hafnium oxide (HfO2) [Pca21, no. 29], nearest-neighbor Y_Hf–V_O pair, +2 charge state, spin-1/2, at the O site with 3 Hf neighbors at an average distance of 2.10 Å, near-C1 symmetry / PBEsol on HSE06 geometries (remark: the electron may be partly the host's own) / summed spin population Σρ(Hf) -0.02 electrons / summed spin population Σρ(O) 1.02 electrons / summed spin population Σρ(Y) 0.00 electrons